Simulation summary

With rev-vdW-DF2//r²SCAN+rVV10, we obtain for the reaction O-H* + O-Hf(NEt2)3* → (O)2Hf(NEt2)2* + HNEt2 (later ligand exchange; following O-H* + Hf(NEt2)4 → O-Hf(NEt2)3* + HNEt2; the grafted Hf is bonded to two O of the surface) on monoclinic HfO2(-111) ALD starting surface with 2.3 terminal hydroxyls and 2.3 bridging hydroxyls (OH) per nm² (periodic surface cell, 1.31 nm²) (remark: r2SCAN+rVV10 missed its lab check on barriers; a higher saddle may lie on the way; the path ends above the lowest product, and the step's own rise may be far lower) a maximum uphill energy along the full pathway through desorption, from any state to any later one of 0.96 eV.

With transition-state theory with Eckart tunneling on ωB97M-V//ωB97X-D3(BJ), we obtain for the homogeneous gas reaction Ta(CH3O)5 + O → Ta(CH3O)4(HCHO) + OH (abstraction by O) (remark: not checked against measurements; overstated, as the saddle lies below the reactants) a high-pressure-limit log₁₀(reaction efficiency per collision) at 100 °C of 0.0, a high-pressure-limit log₁₀(reaction efficiency per collision) at 200 °C of -0.3, a high-pressure-limit log₁₀(reaction efficiency per collision) at 300 °C of -0.8 and a high-pressure-limit log₁₀(reaction efficiency per collision) at 400 °C of -1.1.

Calculations on substitutional Gd on the Ga site in β-Ga2O3 (octahedral Ga position, charge q = 0, defect density 1e20 cm⁻³) with PBEsol (partly with r²SCAN force constants) + T-matrix and Boltzmann transport (remark: the same calculation in r2SCAN missed its lab check) yield a mean inverse phonon lifetime at 1.5 THz from defect-induced force-constant changes alone of 4.9 ns⁻¹, a mean inverse phonon lifetime at 2 THz from defect-induced force-constant changes alone of 42 ns⁻¹, a mean inverse phonon lifetime at 3 THz from defect-induced force-constant changes alone of 77 ns⁻¹, a mean inverse phonon lifetime at 4 THz from defect-induced force-constant changes alone of 64 ns⁻¹ and a mean inverse phonon lifetime at 6 THz from defect-induced force-constant changes alone of 53 ns⁻¹.

Calculations on Al on Zr's site next to C on O's site in monoclinic ZrO2 (P21/c) (in its lowest form at each charge) with r2SCAN (remark: not checked against measurements) yield a relaxation volume of the defect with charge +3, electron chemical potential at the VBM of 1.9 Å^3, a charge-state +3 relaxation volume, Fermi level pinned to the conduction band edge of 2.2 Å^3, a formation energy shift per percent of tensile biaxial (001) strain, q = +3, at EF = EV of -64 meV/% and a dE_f/dε (uniaxial stress ∥ [100], tensile ε > 0, q = +3, EF = E_VBM) of 14 meV/%.

Calculations on a Si dangling bond (backed by two Si and one Ge, a model of the Pb1 centre) with added H near the interface of SiO2 on strained Si0.75Ge0.25(001), lattice-matched in-plane to Si (z = 1.0 Å into Si0.75Ge0.25, with z = 0 at interface 1) with HSE06 (remark: one site in one model; a lower structure may be missing; this method missed its lab check) yield a binding energy Eb referenced to an isolated H atom, positive for a bound state, with the defect charge unchanged at 0 of 3.32 eV, a binding energy of H in the p-type limit (EF at the Si0.75Ge0.25 VBM, free-atom reference, positive if bound) of 3.32 eV, a H removal energy referenced to the free atom at EF = (Ec + Ev)/2 of Si0.75Ge0.25 (positive if bound) of 3.32 eV and a binding energy relative to an isolated H atom with the Fermi level at the conduction band minimum of Si0.75Ge0.25 (positive = bound) of 3.20 eV.

With r²SCAN+rVV10, we obtain for a shorted capacitor of tetragonal (P4mm) PbZr0.5Ti0.5O3 (001) between Cu(001) electrodes (16 cation planes thick, ending in (Zr,Ti)O2 below and PbO above, ordered alloy, fcc Cu strained to fit the film, single domain, polarized away from the top interface, at the interface that the polarization points toward) (remark: not checked against measurements; an interface reacted) an out-of-plane separation Δz between the film's outermost cations and the electrode's terminating plane of 2.37 Å, an interface-plane rumpling on the electrode side of 0.28 Å, a net Bader charge on the half of the electrode adjacent to the interface of -1.52 e/nm², a mean QTAIM charge of the outermost O atoms in the film of -1.27 e and a height of the film's outermost O atom relative to its last cation plane of -0.34 Å.

Calculations on the reaction H2* → 2 H* on Ru(10-15) precovered with 3.0 tmm per nm² (1.35 nm² cell, tmm: trimethylenemethane) with harmonic transition-state theory on optB88-vdW//rev-vdW-DF2 (remark: the same calculation in rev-vdW-DF2 missed its lab check on clean surfaces' barriers; the search may have missed a lower arrangement of the layer; no saddle was found on the path) yield a lg(k_fwd/s⁻¹) at 200 °C of 12.4, a lg(k_fwd/s⁻¹) at 300 °C of 12.6, a lg(k_fwd/s⁻¹) at 400 °C of 12.8, a log10 of the reverse rate constant in s⁻¹ at 300 °C, per site at unit coverages of 7.4 and a log10 of the reactive sticking probability at 300 °C, assuming no blocking by the layer of -0.2.

Calculations on an O vacancy with added F near the interface of amorphous ZrO2 on amorphous Al2O3 (5.2 Å into the amorphous Al2O3 from interface 1) with r2SCAN (remark: one site in one model; one charge is only metastable; the glass itself may hold the carrier; a nearby site is lower; a lower state of another sort isn't counted; the same calculation in HSE06 missed its lab check) yield a Fermi level above the amorphous ZrO2 VBM at which charge states +2 and +1 have equal formation energy of -0.17 eV.

With HSE06, we obtain for Si on Al's site next to a vacancy of N in wurtzite AlN (P63mc) (charge -1, spin 1/2, about Cs symmetry, nucleus: Si with 3 N at 1.83 to 1.87 Å, part of the defect, 2.78 Å from the atom with the most spin) (remark: the isotropic part lacks core polarization) a smallest-magnitude principal value of the ²⁹Si hyperfine tensor of 12.8 MHz, a middle principal silicon-29 HFC value by magnitude of 19.8 MHz and a largest-magnitude principal component of A(²⁹Si) of 24.8 MHz.

Calculations on a lone In ad-atom on Fe(100) with RPBE yield an exchange-reaction energy with a surface atom of 0.219 eV.

With r²SCAN+rVV10, we obtain for an O atom (in a molecule with no bond to the surface; bonded to H and C; donating an H bond to O) of intact adsorbed hexafluoroacetylacetone (enol) on amorphous Si3N4 (NH2: 4.3 nm⁻², NH: 4.3 nm⁻²) (adsorbed at a surface density of 0.86 × 10¹⁴ per cm²) (remark: one small patch, and a learned potential made the glass; the surface is metastable, as it has a lower form; at best metastable, as a reacted form is lower) a d_O-H of 1.01 Å, a d_O-C of 1.31 Å, a H···O distance of the donated hydrogen bond of 1.63 Å and a Δz above the uppermost heavy atom of the adsorbate-free surface of 1.7 Å.

With DD-r²SCAN, we obtain for substitutional Co on the Y site in C-type Y2O3 (Y site, CN = 6 (O), d_avg = 2.28 Å, M = 5 μB (q = +3), 6 μB (q = +2)) (remark: the same atoms are lower as another defect; may be a broken-symmetry spin state; the spin is unsure; a lower electronic state was found; such values missed their lab check) a lattice relaxation energy in charge state +3, starting from the relaxed structure of charge state +2 of 1.32 eV, a Huang–Rhys factor S for relaxation in charge state +3 from the geometry of charge state +2 of 35, an effective phonon energy at charge +3, +3/+2 configuration coordinate of 32 meV, a lattice relaxation energy in charge state +2, starting from the relaxed structure of charge state +3 of 1.39 eV, a Huang–Rhys factor S for relaxation in charge state +2 from the geometry of charge state +3 of 36 and an effective phonon energy at charge +2, +3/+2 configuration coordinate of 34 meV.